{"formula": "TiF3-OSi(OH)3 (cluster model of titanium silicate) undergoing acid hydrolysis of its Ti-O bond by H3O⁺ in water", "case": "3 more waters included explicitly, 1 mol dm⁻³ etchant, proceeds by hydrolysis", "xc": "ωB97M-V/SMD//B3LYP-D4", "remark": "this method missed its lab check; the change with temperature is unreliable; the metal has fewer neighbors than in many solids, so may react far more easily than its film; the metal may hold too few waters; ωB97M-V's barriers on metals are below measured ones; forms with a further bridge, which can be much lower, were left out", "overall free-energy barrier ΔG‡ (80 °C, largest climb from the reactants or any earlier minimum) [kJ mol⁻¹]": 56.3, "common logarithm of the transition-state theory (TST) rate per bond per second in 1 molar etchant at 80 °C": 4.5, "overall free-energy barrier ΔG‡ (160 °C, largest climb from the reactants or any earlier minimum) [kJ mol⁻¹]": 71.7, "common logarithm of the transition-state theory (TST) rate per bond per second in 1 molar etchant at 160 °C": 4.3}
{"formula": "OH-terminated m-ZrO2(-111) (4.5 bridging OH nm⁻²)", "case": "N atom (bonded to 2 H and N, and to Zr of the surface) of intact adsorbed N2H4, adsorbed at a surface density of 0.75 × 10¹⁴ per cm²", "xc": "r2SCAN ΔSCF on r2SCAN+rVV10 geometries", "remark": "not checked against measurements", "ΔBE(N 1s) vs. N bonded to 2 H and N in N2H4(g) [eV]": -0.46, "initial-state N 1s CLS vs. N with 2 H and one N as nearest neighbors in N2H4 vapor [eV]": 1.38, "ΔBE_final-state(N 1s) vs. N bonded to 2 H and N in N2H4(g) [eV]": -1.84}
{"formula": "HfZrO4", "sg": "No. 65", "case": "Co_Hf, at the chemical-potential limit giving the lowest formation energy, Δμ(Co) = -1.77 eV, Δμ(Hf) = -9.21 eV (elemental references)", "xc": "r2SCAN with HSE06 band edges", "remark": "the host itself is unstable; the chemical potentials are unsure; not checked against measurements", "formation energy ΔE_f with the Fermi level at the center of the bandgap [eV]": 0.59}
{"formula": "α-cristobalite SiO2(101) with 4.9 single silanols per nm²", "case": "reaction O-SiH2I* + OH → O-SiH2(OH)* + I (ligand's substitution by a radical; following O-H* + SiH2I2 → O-SiH2I* + HI; the grafted Si is bonded to one O of the surface), 1.63 nm² cell", "xc": "HSE06-D3(BJ)//r2SCAN+rVV10 with a CCSD(T) cluster correction", "remark": "not checked against measurements; the products apart lie too high, without the free I atom's spin-orbit coupling", "reaction energy from separated reactants to separated products [eV]": -2.20, "ΔE_des of the gaseous product [eV]": 0.17}
{"formula": "non-crystalline In–Ga–Zn oxide with [In]:[Ga]:[Zn] = 4:1:1", "case": "Zn atom (bonded to 5 O; 3.18 Å from the defect) at interstitial H (charge -1; as H on metal; nearest metals Zn at 1.7 Å, In at 1.9 Å, In at 3.1 Å, Zn at 3.2 Å and In at 3.2 Å)", "xc": "LAK on r2SCAN geometries", "remark": "such values missed their lab check; a learned potential made the glass; usually not the lowest form at this charge", "electric quadrupole interaction constant C_Q(⁶⁷Zn) [MHz]": 11.7}
{"formula": "O vacancy with 2 H atoms added near the interface between amorphous HfO2 and monolayer WS2", "case": "d_int = 1.1 Å (in a-HfO2, from interface #1)", "xc": "r2SCAN+rVV10", "remark": "one site in one model; the defect moves or rebonds away from this site; a lower structure may be missing; the passivant doesn't stay bonded at the defect; not checked against measurements", "binding energy (positive if bound) relative to 2 free H atoms (Fermi level at the VBM of monolayer WS2) [eV]": 7.25, "binding energy (positive if bound) relative to 2 free H atoms (Fermi level at mid-gap of monolayer WS2) [eV]": 5.54}
{"formula": "CCHCHCCO adsorbed on Pt(111)", "xc": "r2SCAN+rVV10//rev-vdW-DF2", "remark": "the same calculation in rev-vdW-DF2 missed its lab check", "ΔE_f (vs. CH4(g), H2O(g), H2(g)) [eV]": 6.48}
{"formula": "amorphous Si28B6P4O75 (BPSG, 3 B : 2 P : 14 Si)", "case": "reaction B-O + CH3OH → B-OCH3 + H-O of one molecule with one B-O bond, at one 1.35 Å bond picked for a low product, with the attacked B bonded to 3 O, and the leaving O to 1 B and 1 Si at an angle of 155° to the bond, before the molecule comes", "xc": "r2SCAN+rVV10", "remark": "the glass is a bond-switching model", "net Bader charge of the boron atom under attack [e]": 2.43, "q_Bader(leaving O) [e]": -1.63}
{"formula": "alpha-quartz GeO2", "sg": "No. 152", "case": "(Y_Ge + N_O) complex, most stable geometry for each charge state", "xc": "HSE06", "remark": "the pair may not be bound; not checked against measurements", "relaxation volume ΔV_rel of the -1 charge state, Fermi energy at the valence band edge [Å^3]": 28.4, "relaxation volume of the defect with charge -1, electron chemical potential at the CBM [Å^3]": 19.5}
{"formula": "nitrided SiO2 on the 4H-SiC{0001} faces", "case": "N atom (bonded to 1 H at 1.03 Å and 3 Si at 1.91 to 1.95 Å; bonded to the added H; 0.8 Å into the 4H-SiC from the interface at the C face (000-1) of 4H-SiC) at interstitial H (charge +1; 0.2 Å into the amorphous SiO2 from the interface at the C face (000-1) of 4H-SiC) in a stack", "xc": "PBEsol ΔSCF on HSE06 geometries", "remark": "atoms' shifts narrowly missed their lab check; one small model of the interface", "N 1s core-level shift relative to the same atom in the defect-free structure [eV]": 2.52, "N 1s binding-energy shift excluding final-state screening, vs. the same atom with no defect [eV]": 2.36, "screening part of the defect-induced N 1s core-level shift (same atom, with vs. without the defect) [eV]": 0.16}
{"formula": "the transition state of the gas-phase insertion RhH(CO)4 + SiF2 → Rh(SiHF2)(CO)4", "case": "singlet path", "xc": "ωB97X-D3(BJ)", "bond-breaking Rh···H distance [Å]": 1.63, "Rh–H Mayer BO (bond being broken)": 0.58, "bond-forming Rh···Si distance [Å]": 2.77, "BO_Mayer(Rh–Si) of the forming bond": 0.34, "bond-forming Si···H distance [Å]": 1.83, "BO_Mayer(Si–H) of the forming bond": 0.29}
{"formula": "AlN", "case": "(O_N + Hf_Al) complex, charge -1, spin 1/2, about Cs symmetry, nucleus: Al with 4 N at 1.86 to 1.90 Å, 3.32 Å from the atom with the most spin, mean of 2 alike", "xc": "PBEsol on HSE06 geometries", "remark": "the isotropic part lacks core polarization", "a_iso(²⁷Al) [MHz]": 28.7, "²⁷Al anisotropic hyperfine constant b (A∥ = a + 2b) [MHz]": 1.51}
{"formula": "GaN", "case": "(Li_Ga + Fe_Ga) complex, charge -1, spin 3, about Cs symmetry, nucleus: N with 1 Fe at 1.88 Å, 2 Ga at 1.90 Å and 1 Li at 2.00 Å, 1.88 Å from the atom with the most spin", "xc": "HSE06", "remark": "a state with opposed spins is lower; not HSE06's ground state", "isotropic part of the nitrogen-14 hyperfine tensor [MHz]": 4.74, "axial part b of the ¹⁴N hyperfine interaction (A∥ = a_iso + 2b) [MHz]": -0.78, "C_Q(¹⁴N) [MHz]": -1.37, "EFG asymmetry parameter η": 0.65, "Voronoi spin population of the atom [electrons]": 0.269, "integrated s spin density inside the atomic PAW sphere [electrons]": 0.012}
{"formula": "wurtzite ZnO", "sg": "P63mc", "case": "S on O's site next to a vacancy of O, charge 0, Cs symmetry", "xc": "RPBE at r2SCAN's lattice", "interatomic distance d_S–Zn from the defect S, averaged over 4 adjacent Zn atoms [Å]": 2.250}
{"formula": "amorphous oxide of Ga and Zn in the atomic ratio 1:2", "case": "Ga atom (bonded to 4 O; 3.87 Å from the defect) at an O vacancy (charge +2; the missing O was bonded to 1 Ga and 2 Zn; nearest metals Zn at 1.9 Å, Ga at 2.2 Å, Zn at 2.6 Å, Ga at 3.2 Å and Ga at 3.9 Å)", "xc": "LAK on r2SCAN geometries", "remark": "such values missed their lab check; a learned potential made the glass; includes a lasting rearrangement of the glass; the sign means little, as η is near 1", "⁷¹Ga quadrupole coupling constant (C_Q) [MHz]": 17.9}
{"formula": "wurtzite GaN with Mg on 12.5% of the cation sites and Ge on 12.5% of the cation sites", "case": "stress-free, one quasi-random Ga36Mg6Ge6N48 cell, uniform polarization reversal through the layered hexagonal structure", "xc": "r²SCAN", "remark": "the same calculation in r2SCAN+rVV10 missed its lab check; real films switch at far lower fields", "E_c,int from the path's maximum slope, forward direction [MV/cm]": 40.2, "backward-switching intrinsic E_c, from the steepest gradient of the energy–polarization path [MV/cm]": 40.3}
{"formula": "clean Ir(111) surface", "case": "loss peak (mostly the symmetric C-H stretch of CH3 bonded to Ir) in the infrared difference spectrum (after less before, reacting groups only, field normal to the surface, 20 cm-1 line width) of the step Me* + H* → CH4 (earlier: CH4 dissociates at a bond to H), cell area 1.0 nm²", "xc": "r2SCAN+rVV10", "remark": "such values missed their lab check in r2SCAN+rVV10; the product may have lower forms", "harmonic frequency ω [1/cm]": 3002}
{"formula": "theta-Al2O3", "case": "(H_i + Hf_Al) complex, charge -1, spin 1/2, on the Al site with 6 O at a mean 1.93 Å, about Cs symmetry, nucleus: H with 2 Al at 1.77 Å and 1 Hf at 1.96 Å, part of the defect, 1.96 Å from the atom with the most spin", "xc": "r2SCAN on HSE06 geometries", "isotropic ¹H HFCC a_iso [MHz]": -23.2, "axial component b of the ¹H hyperfine tensor (with A∥ = a + 2b) [MHz]": 7.91, "Voronoi spin population of the atom [electrons]": 0.104}
{"formula": "gaseous Ga(CF3)3", "case": "name: tris(trifluoromethyl)gallium", "xc": "binary-encounter-Bethe (BEB) theory on G0W0 levels//ωB97X-D3(BJ)", "remark": "this method missed its lab check", "maximum total ionisation cross section by electron impact [Å²]": 17.4}
{"formula": "gas-phase dissociative electron attachment e⁻ + Zr(vinyl)(NMe2)3 → Zr(NMe2)3⁻ + C2H3", "xc": "r2SCAN-D4//ωB97X-D3(BJ)", "remark": "not checked against measurements", "thermodynamic threshold energy at 0 K [eV]": 3.24}
{"formula": "a 5-atom Zn cluster on bare β-Si3N4(0001)", "case": "lowest form found, unreacted with the surface", "xc": "r2SCAN+rVV10", "remark": "this method missed its lab check; the intact adatom is only metastable; the surface is metastable, as it has a lower form", "island binding energy per atom with respect to well-separated adatoms (> 0 if bound) [eV]": 0.17, "energy required to detach a single atom from the cluster onto the bare surface as an isolated adatom [eV]": 0.20}
{"formula": "otherwise H-covered Si(110)", "case": "reaction SnCl3* + H* → SnCl2* + HCl(g) (elimination from an adsorbed fragment; the group's Cl leaves with the other site's H, and its Sn atom bonds to that site) at two bonded surface atoms (Ge-SnCl3 and Ge-H), 1.25 nm² cell", "xc": "RPBE//r2SCAN+rVV10", "remark": "not checked against measurements", "reaction energy to the separated products [eV]": 1.45, "energy change to the adsorbed products, before desorption [eV]": 1.52, "energy required to desorb the gaseous product [eV]": -0.07}
{"formula": "Mo", "sg": "No. 229", "case": "Ru_Mo–S_Mo defect pair, d = 4.65 Å vs 4.46 Å on the ideal lattice, 1 host neighbor in common, 108-site cell", "xc": "r²SCAN", "remark": "this method missed its lab check on indium's pairs in Cu and Ag", "binding energy of the complex (positive if association is favoured) [eV]": 0.037}
{"formula": "amorphous In-Ga oxide (In:Ga = 1:2)", "case": "O atom (bonded to 2 In and 2 Ga; to 1 In and 2 Ga without the defect; 3.57 Å from the defect) at an O vacancy with one H 3.6 Å away (charge -1; as H on metal; the missing O was bonded to 1 In and 2 Ga; the metals nearest to the vacant site are In at 1.5 Å, Ga at 1.7 Å, In at 2.5 Å, Ga at 3.0 Å and Ga at 3.3 Å)", "xc": "r²SCAN", "remark": "such values missed their lab check; a learned potential made the glass; metals trap two of the electrons, and in HSE06 such forms are almost never as stable as charge +1", "¹⁷O quadrupolar coupling constant C_Q [MHz]": 2.36, "EFG asymmetry parameter η": 0.49}